Calculated properties

transition-state theory on HSE06-D3(BJ)//r2SCAN+rVV10 gives the reaction SiH3Cl(g) → SiH2Cl* + H* (dissociative adsorption) at two neighbouring rebonded atoms at a step's foot (bare Si and bare Si) on clean 2×1-reconstructed Si(001) surface containing rebonded SB steps (surface cell area 4.73 nm²) (remark: r2SCAN+rVV10 missed its lab check on barriers; the steps were kept buckled, though a level form with spins is lower in some methods) a log10 of the rate constant of crossing the barrier in s⁻¹ (from the adsorbed state, 1000 °C) of 11.5.
transition-state theory on RPBE//r2SCAN+rVV10 predicts that the etch step *Ga + *OH + HI(g) → *Ga-I + H2O(g) (HI turning OH into H2O) on GaAs(110), with one OH on each top Ga and one H on each top As (surface unit cell of 1.35 nm²) (remark: not checked against measurements; a higher saddle may lie on the way; the saddle covers only a later part of the step; the surface is metastable, as it has a lower form) has a log10 of the rate constant of crossing the barrier in s⁻¹ (from the start of the path, 25 °C) of 8.2, a log10 of the rate constant of crossing the barrier in s⁻¹ (from the start of the path, 250 °C) of 9.9 and a log10 of the rate constant of crossing the barrier in s⁻¹ (from the start of the path, 600 °C) of 10.8.
transition-state theory on RPBE//r2SCAN+rVV10 predicts that the reaction P (second layer) + Si (top layer) → P (top layer) + Si (second layer) (direct exchange between the top two layers; the two bonded atoms swap places directly, with no adatom or vacancy to help) on clean (001) surface of silicon with 2×1 periodicity (surface cell area 2.36 nm²) (remark: not checked against measurements; a bare dimer is flat rather than buckled in some state; its electronic state is in doubt) has a log10 of the rate constant of crossing the barrier in s⁻¹ (400 °C) of 3.7, a log10 of the rate constant of crossing the barrier in s⁻¹ (600 °C) of 5.9, a log10 of the rate constant of crossing the barrier in s⁻¹ (800 °C) of 7.3 and a log10 of the rate constant of crossing the barrier in s⁻¹ (1000 °C) of 8.3.
transition-state theory on r2SCAN+rVV10 gives the reaction Ru(dmbd)(CO)3 → C9H9O3Ru* + H* (dissociative adsorption; dmbd = 2,3-dimethylbutadiene) on O-precovered Ru(0001) (0.25 ML, hcp hollows, 2×2 overlayer) (surface cell area 1.01 nm²) (remark: this method missed its lab check on barriers; a higher saddle may lie on the way) a log10 of the rate constant of crossing the barrier in s⁻¹ (from the adsorbed state, 100 °C) of -10.1, a log10 of the rate constant of crossing the barrier in s⁻¹ (from the adsorbed state, 200 °C) of -5.2, a log10 of the rate constant of crossing the barrier in s⁻¹ (from the adsorbed state, 300 °C) of -2.0 and a log10 of the rate constant of crossing the barrier in s⁻¹ (from the adsorbed state, 400 °C) of 0.2.
transition-state theory on r2SCAN+rVV10 predicts that the reaction H* + H* → H2(g) (recombinative desorption) at neighbouring atoms of two dimers in one row (Ge-H and Ge-H) on H-covered Si(001)-2×1 (2.36 nm² cell) (remark: this method missed its lab check on barriers) has a log10 of the rate constant of crossing the barrier in s⁻¹ (400 °C) of 1.7, a log10 of the rate constant of crossing the barrier in s⁻¹ (600 °C) of 4.6, a log10 of the rate constant of crossing the barrier in s⁻¹ (800 °C) of 6.4 and a log10 of the rate constant of crossing the barrier in s⁻¹ (1000 °C) of 7.7.
transition-state theory on HSE06-D3(BJ)//r2SCAN+rVV10 with a CCSD(T) cluster correction gives the reaction N-H* + SiH2I2 → N-SiHI2* + H2 (first ligand exchange) on β-Si3N4(0001) with 6.0 NH2 and 6.0 NH per nm² (1.50 nm² cell) (remark: r2SCAN+rVV10 missed its lab check on barriers) a log10 of the rate constant of crossing the barrier in s⁻¹ (from the adsorbed state, 300 °C) of 0.1 and a log10 of the rate constant of crossing the barrier in s⁻¹ (from the adsorbed state, 400 °C) of 2.0.
transition-state theory on HSE06-D3(BJ)//r2SCAN+rVV10 gives the reaction O-InMe2* + O3 → O-InMe(CH2-OOOH)* (oxidant's insertion; following O-H* + InMe3 → O-InMe2* + CH4; the grafted In is bonded to one O and one OH of the surface) on α-cristobalite SiO$_{2}$(101) with single silanols (one OH per surface Si) at 4.9 per nm² (surface cell area 1.63 nm²) (remark: not checked against measurements; an electron probably moves on adsorption; one determinant describes ozone poorly; the surface has already gained unpaired spins) a log10 of the rate constant of crossing the barrier in s⁻¹ (from the adsorbed state, 100 °C) of 1.5, a log10 of the rate constant of crossing the barrier in s⁻¹ (from the adsorbed state, 200 °C) of 3.9, a log10 of the rate constant of crossing the barrier in s⁻¹ (from the adsorbed state, 300 °C) of 5.5 and a log10 of the rate constant of crossing the barrier in s⁻¹ (from the adsorbed state, 400 °C) of 6.6.
transition-state theory on r2SCAN+rVV10 gives the reaction H* + H* → H2(g) (recombinative desorption) at the two atoms of one dimer (Ge-H and Ge-H) on Ge(001)-2x1:H (surface cell area 2.56 nm²) (remark: this method missed its lab check on barriers) a log10 of the rate constant of crossing the barrier in s⁻¹ (300 °C) of -4.3, a log10 of the rate constant of crossing the barrier in s⁻¹ (400 °C) of -1.6 and a log10 of the rate constant of crossing the barrier in s⁻¹ (500 °C) of 0.4.
transition-state theory on HSE06-D3(BJ)//r2SCAN+rVV10 gives the reaction Al (second layer) + Si (top layer) → Al (top layer) + Si (second layer) (direct exchange between the top two layers; the two bonded atoms swap places directly, with no adatom or vacancy to help) on 2×1-reconstructed clean Si(001) surface at +3.0% biaxial in-plane strain (surface cell area 2.51 nm²) (remark: not checked against measurements; a bare dimer is flat rather than buckled in some state; its electronic state is in doubt; on this stretched face a flat dimer may be lower) a log10 of the rate constant of crossing the barrier in s⁻¹ (from an intermediate, 400 °C) of -0.4, a log10 of the rate constant of crossing the barrier in s⁻¹ (from an intermediate, 600 °C) of 2.8, a log10 of the rate constant of crossing the barrier in s⁻¹ (from an intermediate, 800 °C) of 4.8 and a log10 of the rate constant of crossing the barrier in s⁻¹ (from an intermediate, 1000 °C) of 6.2.
transition-state theory on r2SCAN+rVV10 gives the reaction As (adatom) + Si (top layer) → As (top layer) + Si (adatom) (an adatom's exchange into the top layer) on clean (2×1)-reconstructed Si$_{0.75}$Ge$_{0.25}$(001) under −1.0% epitaxial strain, matched to Si (surface cell area 2.36 nm²) (remark: not checked against measurements; a bare dimer is flat rather than buckled in some state; one random arrangement of the alloy) a log10 of the rate constant of crossing the barrier in s⁻¹ (400 °C) of 3.3, a log10 of the rate constant of crossing the barrier in s⁻¹ (600 °C) of 5.6, a log10 of the rate constant of crossing the barrier in s⁻¹ (800 °C) of 7.0 and a log10 of the rate constant of crossing the barrier in s⁻¹ (1000 °C) of 8.0.
transition-state theory on r2SCAN+rVV10 gives the etch step *OH + *OH → *O + H2O(g) (H2O forming from OH and a neighbouring OH; once the site has reacted with 2 HF) on adsorbate-free amorphous HfO$_{2}$ (surface unit cell of 1.19 nm²) (remark: not checked against measurements; one patch of a glass that a learned potential made; the initial surface may have a lower form; the products lie above the transition state) a log10 of the rate constant of crossing the barrier in s⁻¹ (25 °C) of -12.5, a log10 of the rate constant of crossing the barrier in s⁻¹ (250 °C) of -1.4 and a log10 of the rate constant of crossing the barrier in s⁻¹ (600 °C) of 4.5.
transition-state theory on RPBE//r2SCAN+rVV10 gives the reaction SiH2* → SiH* + H* (decomposition of an adsorbed fragment; the group's H moves to a surface Si atom that is bonded to its site) bridging neighbouring atoms of two dimers in one row (Si and Si) on otherwise clean Si(001)-2×1 with one C atom occupying the closest equivalent top site that is not bonded to the site (surface cell area 2.36 nm²) (remark: r2SCAN+rVV10 missed its lab check on barriers; a state with two lone dangling bonds may have a lower, spin-polarized form) a log10 of the rate constant of crossing the barrier in s⁻¹ (400 °C) of 7.9, a log10 of the rate constant of crossing the barrier in s⁻¹ (600 °C) of 9.0, a log10 of the rate constant of crossing the barrier in s⁻¹ (800 °C) of 9.8 and a log10 of the rate constant of crossing the barrier in s⁻¹ (1000 °C) of 10.3.